{"formula": "Ti2Cu3 (101) surface", "sg": "P4/nmm", "case": "top layer half a layer of Cu, then TiCu", "xc": "DFT (r2SCAN)", "isotropic part of the surface stress tensor (positive for tension) [N/m]": 2.2}
{"formula": "Cu3Au-type ScIr3 (100) surface", "case": "top layer half a layer of Ir, then ScIr", "xc": "DFT (r2SCAN)", "isotropic part of the surface stress tensor (positive for tension) [N/m]": 1.4}
{"formula": "Zr3Ru4In (0001) surface", "sg": "R-3m", "case": "top layer half a layer of In, then Ru", "xc": "DFT (r2SCAN)", "isotropic part of the surface stress tensor (positive for tension) [N/m]": 2.0}
{"formula": "Sr2InGa2 (20-1) surface", "sg": "C2/m", "case": "top layer Sr, then SrGa", "xc": "DFT (r2SCAN)", "isotropic part of the surface stress tensor (positive for tension) [N/m]": 0.5}
{"formula": "Sc2Pt4GaAl (10-11) surface", "sg": "P-3m1", "case": "top layer half a layer of Al, then Sc", "xc": "DFT (r2SCAN)", "isotropic part of the surface stress tensor (positive for tension) [N/m]": 0.4}
{"formula": "KSn2Br5 (102) surface", "sg": "I4/mcm", "case": "top layer Sn, then Br", "xc": "r2SCAN+rVV10", "isotropic part of the surface stress tensor (positive for tension) [N/m]": 0.1}
{"formula": "Ru", "sg": "P63/mmc", "case": "(10-10) surface, ending in Ru over 2 Ru", "xc": "DFT (r2SCAN)", "isotropic part of the surface stress tensor (positive for tension) [N/m]": 2.8}
{"formula": "HfZr5C6", "sg": "C2/m", "case": "(131) surface, ending in HfZr5C6 over HfZr5C6", "xc": "DFT (r2SCAN)", "isotropic part of the surface stress tensor (positive for tension) [N/m]": 2.9}
{"formula": "BaCu2P4 (001) surface", "sg": "Fddd", "case": "top layer half a layer of Ba, then 2 P", "xc": "DFT (r2SCAN)", "isotropic part of the surface stress tensor (positive for tension) [N/m]": 0.3}
{"formula": "Bi5Cu4S10 (20-1) surface", "sg": "C2/m", "case": "top layer S, then Bi", "xc": "DFT (r2SCAN)", "isotropic part of the surface stress tensor (positive for tension) [N/m]": 0.5}
{"formula": "V2CuAl (001) surface", "sg": "P21/m", "case": "top layer CuAl, then 2 V", "xc": "DFT (r2SCAN)", "isotropic part of the surface stress tensor (positive for tension) [N/m]": 2.6}
{"formula": "BaZn2F6 (10-10) surface", "sg": "P-31m", "case": "top layer 2 F, then Zn", "xc": "DFT (r2SCAN)", "isotropic part of the surface stress tensor (positive for tension) [N/m]": 0.2}
{"formula": "Ta3Si (001) surface", "sg": "P42/n", "case": "top layer Ta (out of TaSi), then Si (out of TaSi) and Ta", "xc": "DFT (r2SCAN)", "isotropic part of the surface stress tensor (positive for tension) [N/m]": 2.5}
{"formula": "La2Y3Pd2 (001) surface", "sg": "C2/m", "case": "top layer half a layer of Y, then La", "xc": "DFT (r2SCAN)", "isotropic part of the surface stress tensor (positive for tension) [N/m]": 0.9}
{"formula": "Ca5Ni15B4 (10-10) surface", "sg": "P63/mmc", "case": "top layer Ca5Ni5B2, then 8 Ni", "xc": "DFT (r2SCAN)", "isotropic part of the surface stress tensor (positive for tension) [N/m]": 1.5}
{"formula": "RhGa3 (111) surface", "sg": "P42/mnm", "case": "top layer half a layer of Ga, then Ga", "xc": "DFT (r2SCAN)", "isotropic part of the surface stress tensor (positive for tension) [N/m]": 2.2}